At the BEEF-vdW level, SrCa3Ag (space group Pm-3m) shows a bulk elastic modulus of 19 GPa.
At the r2SCAN level, OsGaAl (space group I4mm) shows a cell volume per atom of 13.9 Å³ per atom.
At the r2SCAN level, SrCa₄CdSe₆ (space group C2/m) (-3.6% biaxial strain in the (010) plane, other dimensions held) shows a static dielectric constant ε0 of 12.9.
At the HSE06 level, BiScSeTe₂ (space group R3̄m) shows an average electron effective mass of 0.18 m_0.
According to LDA, PbSTe (space group P6₃mc) (remark: doubtful) has an electronic DOS in a window of about ±0.2 eV centered on the Fermi energy of 0.720 states/eV per atom.
According to LAK, TaIr2B4 (space group Immm) (remark: doubtful: it includes the strain energy of another functional's geometry) has a ΔHf of -0.38 eV atom⁻¹.
At the TPSS level, YPdAs (space group Pnma) (remark: doubtful: it includes the strain energy of another functional's geometry) shows a ΔHf of -1.24 eV atom⁻¹.
According to optB88-vdW, Hf₃NbC₄ (space group Pmmm) has an electronic DOS in a window of about ±0.2 eV centered on the Fermi energy of 0.228 states/eV per atom.
According to HISS, AuIn2 (space group Fm-3m) (-1.6% uniaxial strain along [111]) has a frequency of the lowest Γ-point optical mode (negative values denote imaginary frequencies) of 116.4 1/cm.
According to r2SCAN, BiNbO₄ (space group C2/c) (+2% biaxial strain in the (001) plane) has an energy difference ΔE with respect to the unstrained lattice of 3.955 meV/atom and a mean in-plane stress σ∥ (positive = tensile) of 2.141 GPa.
According to HSE06, KCuO (space group I4/mmm) has a calculated band gap of 2.90 eV.
According to r2SCAN, Ba2AlTaO6 (space group Fm-3m) (at 5 GPa) has a frequency of the lowest Γ-point optical mode (negative values denote imaginary frequencies) of 147.0 1/cm, an average lattice thermal conductivity at 300 K of 11.65 W m⁻¹ K⁻¹ and a directionally averaged lattice thermal conductivity at 300 K without isotope scattering of 11.72 W m⁻¹ K⁻¹.
At the MS2 level, TaGe (space group I4₁/amd) shows an electronic DOS in a window of about ±0.2 eV centered on the Fermi energy of 0.781 states/eV per atom and a Fermi velocity averaged over the Fermi surface of 4.444 10⁵ m/s.
At the PET-OMAD-S (machine-learned potential) level, LiGaSiSe4 (space group I-4) shows a cell volume per atom of 24.1 Å³ per atom.
According to r2SCAN+rVV10, YAl2GaN4 (space group Pmm2) has a calculated minimum direct band gap of 2.925 eV.
According to WC, Sr₂AuP (space group R3̄m) (remark: doubtful: it relaxed to a cell whose proportions differ from the given one's by over 8%) has a ΔHf of -0.83 eV atom⁻¹.
According to PBEsol, MnPd₂In (space group Fm3̄m) (at 5 GPa) (remark: without LO-TO splitting) has a maximum zone-center phonon frequency (no LO-TO splitting) of 202 1/cm.
At the PBEsol level, LaHgAsO (space group P4/nmm) (remark: doubtful: the cell is unstable against strain in DFT) shows a stiffness matrix element C11 of 156.2 GPa, a stiffness matrix element C12 of 46.70 GPa, a stiffness matrix element C13 of 46.88 GPa, a stiffness matrix element C33 of 78.08 GPa and a stiffness matrix element C44 of -6.51 GPa.
At the rVV10 level, GaSbSeTe2 (space group Cm) shows a cell volume per atom of 31.4 Å³ per atom.
According to PBEsol, NbWO₄ (space group P4̄2₁m) (remark: without LO-TO splitting) has a maximum zone-center phonon frequency (no LO-TO splitting) of 759 1/cm.
According to HSE06, CuHg₂GaTe₃S (space group Cm) (+3.6% biaxial strain in the (001) plane) has a cell volume per atom of 29.6 Å³ per atom.
According to rev-vdW-DF2, HfZrCN (space group R3m) has a calculated band gap of 0.00 eV.
According to HSE06, FePtNi₁₀ (space group C2/m) (-2.4% uniaxial strain along [010], other dimensions held) has a calculated band gap of 0.00 eV.
At the rev-vdW-DF2 level, AlH₃ (space group Immm) shows a ΔHf of -0.03 eV atom⁻¹. In experiments on AlH3 (R-3c), the formation enthalpy is -12 kJ/mol (298 K, calorimetry).